First-principles data

Compound; Space group; Functional; Mean Bader effective charge QB of Mg [e]; Mean Bader effective charge QB of In [e]; Mean Bader effective charge QB of Cl [e]
Cl₃InMg; Pnma; r2SCAN+rVV10; 1.74; 0.81; -0.85